Simulation summary

We ran DFT-r2SCAN on the neutral Ni vacancy (5-fold site) in Y2Ni3ZnGa4 (space group P-4m2) (30 atoms per supercell, pure elements as reference) and found that its energy of formation is 0.96 eV.

When La2FeAlO6(100) surface (space group I4/m) (8.1 Å slab) is calculated with DFT-r2SCAN (remark: not the ground state; doubtful: the result may have an error that comes from the set-up or the analysis), the largest local magnetic moment (spin contribution) is 3.999 μB.

When Br substituting for Te (site 2 of 2) in NbWSe3Te (space group P3m1) (1 in every 6 substituted) is calculated with DFT-r2SCAN, the N(E) within ~0.4 eV of E_F is 0.438 states/eV per atom.

When monoclinic tungsten diphosphide is calculated with DFT-r2SCAN, the N(E) within ~0.4 eV of E_F is 0.298 states/eV per atom.